Computed values

| Crystal | Space group | Theory | Reflectance (450 nm) [%] | Reflectance (550 nm) [%] | Reflectance (633 nm) [%] | Reflectance (650 nm) [%] |
|---|---|---|---|---|---|---|
| Sr3Mg2In3 | Cmcm, #63 | r2SCAN | 46 | 60 | 63 | 62 |